Simulation summary

When the reaction Ti(CH3CH(CH3)O)4(g) + 9/4 [Al(CH3)2Cl]2(g) → Al3Ti(s) + 3/2 AlCl3(g) + 4 CH3C(CH3)O(g) + 3 CH3CCH(g) + 19/2 H2(g) is calculated with ωB97M(2) with measured sublimation enthalpies and rev-vdW-DF2's formation energy of the solid (remark: the same calculation in ωB97M-V missed its lab check), the 298 K reaction enthalpy is 16.66 eV.
When HfCp(NMe2)3 adsorbed on Ge(100)-(2×1), with one Cl on each dimer atom (coverage 0.78 per nm², reacted: split into HfC9H17N2Cl (with Cl from the surface, unbound) and C2H6N (on Ge), 1 Hf-N bond opened) is calculated with RPBE-D3//r2SCAN+rVV10 (remark: not checked against measurements; other products may be lower), the reaction energy for chemisorption from the gas, with reaction at the surface (negative = exothermic) is -1.19 eV.
When an isolated Be⁰–Cr⁰ atom pair (spin-polarized (unrestricted), lowest state found) is calculated with scalar-relativistic CCSD(T) (remark: unlike r2SCAN's), the difference between the numbers of majority- and minority-spin electrons at 0.45 Å is 2, the difference between the numbers of majority- and minority-spin electrons at 0.5 Å is 2, the difference between the numbers of majority- and minority-spin electrons at 0.6 Å is 2, the difference between the numbers of majority- and minority-spin electrons at 0.7 Å is 2, the difference between the numbers of majority- and minority-spin electrons at 0.8 Å is 2 and the difference between the numbers of majority- and minority-spin electrons at 0.9 Å is 2.
We ran PBE0-D3(BJ)//ωB97X-D3(BJ) on gaseous TeI4 (name: tellurium tetraiodide) (remark: not checked against measurements; probably a little low, as the bonds to iodine come out too short) and found that its E(neutral) − E(anion) with both at the neutral equilibrium geometry is 2.47 eV and its anion VDE is 3.93 eV.
When the gas-phase dissociative electron attachment e⁻ + ZnCl(hmds) → Zn(hmds)⁻ + Cl (hmds: bis(trimethylsilyl)amido) is calculated with r2SCAN-D4//ωB97X-D3(BJ) (remark: not checked against measurements), the thermochemical threshold at 0 K is 2.92 eV.
When a C atom (bonded to 2 H, N and C; one of 2 alike) of intact adsorbed ethylenediamine on bare (111)-oriented copper surface (coverage 1.14 × 10¹⁴ cm⁻²) is calculated with r2SCAN+rVV10, the bonded C–H distance is 1.10 Å, the bonded C–N distance is 1.47 Å, the bond length d(C-C) is 1.52 Å and the height above the topmost non-hydrogen atom of the adsorbate-free surface is 3.2 Å.
We ran harmonic transition-state theory on RPBE//rev-vdW-DF2 on the reaction Ru(C6H6)(chd)* → Ru(cyclo[CCHCHCHCHCH])(chd)* + H* on Ru/Si-terminated CsCl-type RuSi(110) (chd: 1,3-cyclohexadiene) (remark: the barrier may be too low, as DFT didn't follow the whole path) and found that its 300 °C reverse rate constant per site at unit coverages, log10(k/s⁻¹) is 3.1 and its log10 of the reactive sticking probability at 300 °C is -15.3.
We ran PBE0-D3(BJ)//ωB97X-D3(BJ) on the gas-phase dissociation GaMe2(iPr) → GaMe2 + iPr (remark: not checked against measurements) and found that its bond cleavage energy at 0 K is 2.67 eV.
We ran r2SCAN on a Zn atom (bonded to 4 O; 3.28 Å from the defect) at an O vacancy holding two H (charge 0; as two H on metals; the missing O was bonded to 3 In and 1 Zn; nearest metals Zn at 2.1 Å, In at 2.2 Å, In at 2.3 Å, In at 2.5 Å and Zn at 3.1 Å) in amorphous InGaZnO_x (In/Ga/Zn molar ratio 4/2/3) (remark: such values missed their lab check; a learned potential made the glass) and found that its ⁶⁷Zn quadrupolar coupling constant C_Q is 15.5 MHz and its quadrupolar asymmetry parameter η<sub>Q</sub> is 0.60.
We ran r2SCAN on boron replacing silicon complexed with interstitial oxygen in 4H-SiC (energetically preferred configuration in each charge state) (remark: not checked against measurements) and found that its relaxation volume in charge state 0 is 5.7 Å^3, its slope of the defect formation energy versus biaxial strain in the (001) plane (tensile positive) for charge state 0 is -140 meV/%, its dE_f/dε for uniaxial stress ∥ [100] (ε > 0 in tension, q = 0, min. over orientations) is -124 meV/% and its strain sensitivity of the defect formation energy under [100] uniaxial tensile stress, signed maximum over orientations (q = 0) is 80 meV/%.
When an uncovered Ag(111) surface (0.86 nm² surface cell) is calculated with rev-vdW-DF2//r2SCAN+rVV10, the work function is 4.74 eV.
When the {100}-microfaceted close-packed step (A step) on the (111) surface of NiSi<sub>2</sub> (cubic fluorite, unreconstructed, terrace termination: full Si-Ni-Si layer, step height: one layer, vicinal plane: (112), terrace width: 8.8 Å, edge: second lowest in PBEsol energy at midpoint μ, least coordinated edge atom: Si (CN 5), Si excess over bulk and terraces: 1 per period) is calculated with PBEsol (remark: rough, as it depends on the slab's thickness; such dipoles came out smaller than the few measured ones), the step-edge dipole p<sub>step</sub> per unit cell along the step (positive if the work function drops) is -0.124 D.
When the reaction MoCpCl2* → MoCl2* + (Cp)* on Mo(110) is calculated with RPBE//rev-vdW-DF2 (remark: this method puts whole depositions too far uphill), the reaction energy at infinite separation of the adsorbed species is -0.43 eV.
We ran ωB97X-D3(BJ) on gaseous ZnMe(vinyl) (name: methyl(vinyl)zinc) and found that its shortest centre–ligand Zn–C bond distance is 1.930 Å, its longest Zn(center)–C(ligand) distance is 1.939 Å and its carbon–zinc–carbon angle is 179 °.
When B in place of one Ru atom 2.1 Å below the Al/Ru-terminated RuAl(110) surface (B relaxes off the site) is calculated with r2SCAN+rVV10 on rescaled rev-vdW-DF2 geometries (remark: the same calculation in rev-vdW-DF2 missed its lab check on pure metals; the slab may have a lower magnetic state), the reaction energy of B-for-Ru substitution by BH<sub>3</sub> gas, with 3/2 H<sub>2</sub>(g) and solid Ru as by-products is 0.18 eV and the solute segregation energy (zero at the corresponding site 4.2 Å deep, negative where this site is more stable) is -1.15 eV.
When the aqueous equilibrium [CoF2(H2O)4]⁺ + F⁻ ⇌ [CoF3(H2O)3] + H2O is calculated with ωB97M-V/C-PCM//B3LYP-D4 with no outer waters (remark: the same calculation in ωB97M-V/SMD missed its lab check), the binding constant expressed as log10 K at 25 °C is 18.1.